{"formula": "magnesium monoxide (MgO)", "case": "Ga_Mg-Li_Mg, charge -1, spin 1/2, about C2v symmetry, nucleus: Mg with 6 O at 2.05 to 2.11 Å, 4.23 Å from the atom with the most spin, mean of 2 alike", "xc": "PBEsol on HSE06 geometries", "remark": "this charge is never the stable one; the isotropic part lacks core polarization", "²⁵Mg isotropic hyperfine coupling constant [MHz]": -8.71, "anisotropic ²⁵Mg hyperfine coupling constant b (A∥ = a + 2b) [MHz]": -0.27}